Calculated properties

Task: estimate the r²SCAN result for V3Cr [Fm-3m].
Answer: lattice parameter along the a axis 5.877 Å

Q: What does GGA-PBEsol give for a Sb dopant on a S site (next to 1 Cd and 3 Zn) in Cd$_3$Zn$_2$S$_3$Se$_2$ [Cm, no. 8] (1 of 9 replaced)?
A: The lattice parameter along the a axis is 13.54 Å, the unit cell dimension b is 4.102 Å, the unit-cell parameter c is 10.02 Å, the average bond length at the dopant site (4 nearest neighbors) is 2.621 Å and the relative change in mean atomic volume is 2.422 %.

Q: What does GGA-PBEsol give for a Ga dopant on a C site in Na$_2$PdC$_2$ [P$\bar{3}$m1, no. 164] (-2% biaxial strain in the (0001) plane (indexed on the ordered cell), 1 in 12)?
A: The lattice parameter along the a axis is 4.370 Å, the unit-cell parameter c is 5.228 Å, the d$_{avg}$ (doped site to nearest atom) is 1.844 Å and the relative change in mean atomic volume is -0.012 %.

Task: estimate the GGA-PBEsol result for TiW$_2$NbO$_8$ [Pmmm, no. 47].
Answer: lattice parameter along the a axis 2.806 Å, unit cell dimension b 6.832 Å, unit-cell parameter c 6.886 Å, theoretical density 8.005 g/cc, mean NN distance 1.978 Å and average nearest-neighbor distance around W (CN = 6) 2.006 Å

Q: What does GGA-PBE give for Ca3LaSi8 [P-4m2]?
A: The lattice parameter along the a axis is 4.348 Å and the unit-cell parameter c is 13.45 Å.

Task: estimate the GGA-PBEsol result for a Si dopant on a N site (next to 4 Ga) in Ga$_2$AlN$_2$As [P3m1, no. 156] (1 of 8 replaced).
Answer: lattice parameter along the a axis 3.465 Å, unit-cell parameter c 8.866 Å, average bond length at the dopant site (4 nearest neighbors) 2.267 Å and relative change in mean atomic volume 5.785 %

Q: What does GGA-PBEsol give for MgIn2TiN4 [P-6m2]?
A: The lattice parameter along the a axis is 3.520 Å, the unit-cell parameter c is 9.830 Å, the theoretical density is 5.633 g/cc, the mean NN distance is 2.070 Å and the average nearest-neighbor distance around In (CN = 4) is 2.142 Å.

Q: What does GGA-PBEsol give for L12 NbZn$_3$?
A: The lattice parameter along the a axis is 3.879 Å.
Experiment gives NbZn3 (Pm-3m) a = 3.932 Å (Cu3Au type).